Computed values

InP (F-43m) with Sc on 3.12% of the In sites (6.1×10²⁰ cm⁻³) (periodic array of neutral dopants, at the undoped r2SCAN+rVV10 lattice, no spin-orbit coupling) was studied in r²SCAN (remark: not checked against measurements), where its center of the conduction-band Sc d level relative to the valence band edge equals 2.19 eV, its lower edge of the resonant Sc d level in the CB with respect to the VBM equals 1.99 eV, its upper edge of the Sc d level in the conduction band relative to the VBM equals 2.52 eV, its fractional occupancy f of the Sc d resonance in the conduction band equals 0.0 % and its fraction of the conduction-band Sc d level localized on Sc equals 49 %.